compound  functional  remark  thermochemical threshold energy at 0 K [eV]
O-atom loss on electron ionization of gaseous MoO(NH2) (products: Mo(NH2)⁺ + O + 2 e⁻)  ωB97M-V//ωB97X-D3(BJ)  not checked against measurements  13.17
gas-phase EI fragmentation pathway GeCl2(C2H4) + e⁻ → GeCl(C2H4) + Cl⁺ + 2e⁻  B2GP-PLYP-D3(BJ)//ωB97X-D3(BJ)  not checked against measurements  16.53